Simulation summary

TaNb2Sn [P4_2/mmc], 119Sn Mössbauer resonance by r²SCAN => Sn Mössbauer shift δ (w.r.t. CaSnO3 or SnO2) 1.34 mm/s, ΔEQ(Sn) -0.19 mm/s, principal component of the electric field gradient at the tin site 2.31 ×10²¹ V/m², asymmetry parameter of the electric field gradient at Sn 0.10
Ca4AgAl [P4/mmm] by r²SCAN => orbital-resolved DOS at EF for Ca 3d (eV⁻¹ per Ca atom) 0.74, orbital-resolved DOS at EF for Ag 4d (eV⁻¹ per Ag atom) 0.038, orbital-resolved DOS at EF for Al 3p (eV⁻¹ per Al atom) 0.68
Fr2CrI6 [Fm-3m] by r2SCAN+U+rVV10 => nearest-neighbour bond length d(Cr–I) 2.75 Å, nearest-neighbour bond length d(Fr–I) 4.04 Å
SrHg4F12 [Im-3] by r²SCAN => saturation magnetization 0.019 T, spin polarization ratio at the Fermi level 2 %
SrCaAuSn [F-43m] by r²SCAN => lightness in the CIE L*a*b* color space 76, color coordinate a* 1, CIELAB yellow-blue coordinate b* -3, chroma (C*ab) 3
FrTl2In [P2_1/m] by r²SCAN => nearest-neighbour bond length d(Tl–In) 3.13 Å, nearest-neighbour bond length d(Fr–Tl) 3.91 Å
Ba2Pd3PtSb4 [P-4m2] by r²SCAN => plasma frequency ωp 3.81 eV, √⟨v_F²⟩ 5.00 ×10⁵ m/s, ρ0 × λ 19.3 ×10⁻¹⁶ Ω m², ωp,min 1.50 eV, plasma frequency along the direction where it is highest 4.55 eV, ρ × λ (best axis) 13.9 ×10⁻¹⁶ Ω m²
Sn3TeS8 [R-3m] by r2SCAN+rVV10 => calculated lowest direct bandgap including spin-orbit interaction 1.45 eV